Computed values

| Formula | Case | Theory | Remark | Lower end of the band's harmonic frequency range [cm⁻¹] | Harmonic frequency ω of the band's highest-frequency mode [cm⁻¹] |
|---|---|---|---|---|---|
| α-cristobalite SiO2(101) slab bearing 4.9 single silanols (≡Si-OH) per square nanometer of surface | band of the O-H stretch of OH bonded to Sn (3 modes per cell) at the reacting site before the step Sn-O-H* + HfCl4 → Sn-O-HfCl3* + HCl (earlier: SnCl4 binds at O-H and loses Cl as HCl, then H2O replaces the grafted group's Cl with OH, releasing HCl (three times)), simulation cell of 1.6 nm² | r2SCAN+rVV10 | such values missed their lab check in r2SCAN+rVV10 | 3760 | 3801 |